DFT-PBEsol gives Au2MnF6 (C2/m) a density of states within about 0.2 eV of the Fermi level of 0.151 states/eV per atom, a spin polarisation near the Fermi level of 58.30 % and a largest spin moment on one atom of 2.645 μB. DFT (LDA) gives C2Cl4N3As (Cmcm, no. 63) a hole mass (harmonic mean over directions) of 1.446 m_e. DFT-PBEsol gives TiGe2O6 (P-31m, no. 162) an electron effective mass of 1.16 electron masses. DFT-PBEsol gives ZnIr2V (P4/mmm, no. 123) a density of states within about 0.2 eV of the Fermi level of 0.742 states/eV per atom, a mean Fermi velocity of 5.050 10⁵ m/s, a shear modulus (Hill average) of 102.8 GPa, a Young's modulus (Hill average) of 271.7 GPa, an elastic constant C11 of 431.5 GPa and an elastic constant C12 of 130.0 GPa. hybrid DFT (HSE06) gives RhKSe2 (R-3m, no. 166) (-2% axial strain in the [0001] direction) a mean transverse strain of 0.415 %. DFT (r2SCAN) gives Rh3Ti (P63/mmc, no. 194) a density of states within about 0.2 eV of the Fermi level of 0.782 states/eV per atom. PET-OMAD-S (machine-learned potential) gives ZnRhTe (F-43m) (-1.2% biaxial strain in the (110) plane) an energy relative to the unstrained cell of 1.591 meV/atom and a mean in-plane stress, positive in tension of -1.150 GPa. PET-OMat-S (machine-learned potential) gives Al2NiCo (P21/m, no. 11) a bulk modulus of 143 GPa.